{"compound": "amorphous HfO2 with 6.7 OH per nm²", "system": "reaction [C4H9S]* + LaCp3 → C5H5* + [C4H9S]La(C5H5)2* (LaCp3 = tris(cyclopentadienyl)lanthanum) at a full inhibitor layer of butanethiol (bound by BuSH + OH* → C4H9S* + H2O; 3.3 per nm²), 1.19 nm² cell", "method": "ωB97M-V//r2SCAN+rVV10", "remark": "not checked against measurements; one patch of a glass that a learned potential made", "E(separated products) − E(separated reactants) [eV]": 1.76}
{"compound": "TiN(111) capped by 1 ML O in the next-layer N positions, with one in three O bearing H", "system": "reaction O-H* + Mo(NtBu)2(NMe2)2 → O-Mo(NtBu)2(NMe2)* + HNMe2 (with further changes of bonds; Mo(NtBu)2(NMe2)2 = bis(tert-butylimido)bis(dimethylamido)molybdenum), 1.62 nm² of surface per supercell", "method": "rev-vdW-DF2//r2SCAN+rVV10", "remark": "not checked against measurements; a structure isn't fully relaxed; other bonds change too", "final-state energy with products adsorbed, relative to reactants at infinite separation [eV]": -2.30, "product desorption energy [eV]": 0.68}
{"compound": "wurtzite CoO(0001) with 5.7 bridging OH per nm² (a model of native cobalt oxide)", "system": "reaction Ru(tmm)(CO)3 → Ru(tmm)(CO)2* + CO (Ru(tmm)(CO)3 = tricarbonyl(trimethylenemethane)ruthenium) at a full inhibitor layer of butanethiol (bound by BuSH + OH* → C4H9S* + H2O; 5.7 per nm²), less one molecule per cell,, 1.40 nm² of surface per supercell", "method": "r2SCAN+rVV10", "remark": "not checked against measurements; other bonds change too", "final-state energy with products adsorbed, relative to reactants at infinite separation [eV]": 1.46, "E(separated products) − E(separated reactants) [eV]": 1.64}
{"compound": "non-crystalline SiO2 with 4.1 surface OH groups per square nanometer", "system": "reaction O-[C3H9Si]* + Cu(hfac)2 → O-Cu(hfac)* + [C3H9Si]hfac (Cu(hfac)2 = bis(hexafluoroacetylacetonato)copper) at a full inhibitor layer of (dimethylamino)trimethylsilane (bound by SiMe3(NMe2) + H* → SiC3H9* + C2H7N; 2.8 per nm²), less one molecule per cell,, 1.45 nm² of surface per supercell", "method": "rev-vdW-DF2//r2SCAN+rVV10", "remark": "not checked against measurements; one patch of a glass that a learned potential made; the slab has a lower form", "final-state energy with products adsorbed, relative to reactants at infinite separation [eV]": 1.13, "E(separated products) − E(separated reactants) [eV]": 1.31}
{"compound": "bare Ru(0001)", "system": "reaction [C8H17S]* + RuO4 → [C8H17S]ORuO3* at a full inhibitor layer of 1-octanethiol (bound by OctSH → C8H17S* + ½ H2; 5.7 per nm²), 1.57 nm² cell", "method": "optB88-vdW//r2SCAN+rVV10", "remark": "not checked against measurements; other bonds change too", "final-state energy with products adsorbed, relative to reactants at infinite separation [eV]": -2.16}
{"compound": "W(110) with a (2×1) overlayer of 0.5 ML O in threefold hollow sites", "system": "reaction MoOCl4 → MoCl2* + O* + Cl* + Cl* (in which further bonds part too), 1.13 nm² of surface per supercell", "method": "r2SCAN+rVV10", "remark": "not checked against measurements", "final-state energy with products adsorbed, relative to reactants at infinite separation [eV]": -5.25}
{"compound": "amorphous MoO3 with 4.1 OH per nm² (a model of molybdenum's native oxide), carrying the product of O-H* + Ru(tmm)(CO)3 → O-Ru(CO)3(tmm·H)*", "system": "reaction Ru(CO)3(tmm·H)* + H2 → Ru(CO)2(tmm·H)(H2)* + CO, 1.46 nm² of surface per supercell", "method": "HSE06-D3(BJ)//r2SCAN+rVV10", "remark": "not checked against measurements; one patch of a glass that a learned potential made", "final-state energy with products adsorbed, relative to reactants at infinite separation [eV]": 0.64, "E(separated products) − E(separated reactants) [eV]": 0.92, "product desorption energy [eV]": 0.28}
{"compound": "amorphous Al2O3 with a surface F density of 7.2 nm⁻²", "system": "reaction F* + Hf(MeCp)2Me(OMe) → Me* + Hf(MeCp)2F(OMe) (Hf(MeCp)2Me(OMe) = methoxo(methyl)bis(methylcyclopentadienyl)hafnium), 2.22 nm² of surface per supercell", "method": "optB88-vdW//r2SCAN+rVV10", "remark": "not checked against measurements; one patch of a glass that a learned potential made; the slab has a lower form", "final-state energy with products adsorbed, relative to reactants at infinite separation [eV]": -1.44}
{"compound": "a-Si3N4 surface at coverages of 4.3 nm⁻² for F and 4.3 nm⁻² for NH", "system": "reaction Mo(PhEt)2 → Mo(PhEt)* + PhEt (Mo(PhEt)2 = bis(ethylbenzene)molybdenum), 1.16 nm² of surface per supercell", "method": "ωB97M-V//r2SCAN+rVV10", "remark": "not checked against measurements; a structure isn't fully relaxed; its edge-sharing tetrahedra may be unusually reactive; one patch of a glass that a learned potential made; the slab has a lower form", "E(separated products) − E(separated reactants) [eV]": 1.13}
{"compound": "Cu (111), bare", "system": "reaction Ru(tmm)(CO)3 → Ru(tmm)(CO)2* + CO* (Ru(tmm)(CO)3 = tricarbonyl(trimethylenemethane)ruthenium) at a full inhibitor layer of imidazole (bound by imidazole → C3H3N2* + ½ H2; 6.1 per nm²), less one molecule per cell,, 1.48 nm² of surface per supercell", "method": "optB88-vdW//r2SCAN+rVV10", "remark": "not checked against measurements; a surface atom is drawn up, over an unknown barrier", "final-state energy with products adsorbed, relative to reactants at infinite separation [eV]": 0.89}
{"compound": "Si(100)-(2×1) surface with one OH and one H per dimer and all OH groups aligned on one side of the row", "system": "reaction Si-H* + RuCp2 → Si-Ru(C5H5)* + CpH (with further changes of bonds; RuCp2 = bis(cyclopentadienyl)ruthenium), 1.18 nm² of surface per supercell", "method": "r2SCAN+rVV10", "remark": "not checked against measurements; other bonds change too", "E(separated products) − E(separated reactants) [eV]": 0.58}
{"compound": "bare Mo(110)", "system": "reaction AlCl3 → AlCl* + Cl* + Cl* at a full inhibitor layer of (dimethylamino)trimethylsilane (bound by SiMe3(NMe2) → SiC5H14N* + ½ H2; 2.0 per nm²), 1.54 nm² cell", "method": "rev-vdW-DF2//r2SCAN+rVV10", "remark": "not checked against measurements; the inhibitors move aside, over an unknown barrier", "final-state energy with products adsorbed, relative to reactants at infinite separation [eV]": -2.50}